First-principles data

With r2SCAN+rVV10 on rev-vdW-DF2 geometries, we obtain for an ordered monolayer of the aminosilane C14H16F17NSi (O-H* + R-SiMe2(NMe2) → O-SiMe2R* + HNMe2, R = 1H,1H,2H,2H-perfluorodecyl) on hydroxylated α-phase Al₂O₃ (1-102) bearing 4.1/nm² terminal OH and 4.1/nm² bridging OH (remark: this kind of calculation missed its lab check) a surface coverage giving the lowest energy per molecule, out of 2.05 and 2.74 of 2.05 molecules/nm². Calculations on an ordered monolayer of the thiol C6H6S (R-SH → RS* + H*, R = phenyl, H* on a surface anion) on bare (001) surface of the monoclinic polymorph of ZrO₂ with rev-vdW-DF2 (remark: this kind of calculation missed its lab check) yield a surface coverage giving the lowest energy per molecule, out of 2.48 and 3.73 of 2.48 molecules/nm².